Calculated properties

## HfO2: polar orthorhombic HfO2 with 1 N, 1 Zr and 3 H added, and 1 Hf and 1 O removed, in charge state +2, structure d41cff
PBEsol results
energy from the start: -0.21 eV

## Si: the Si(001) surface with 1 B and 4 Cl added, structure f95b41
PBEsol results
energy from the start: 0.46 eV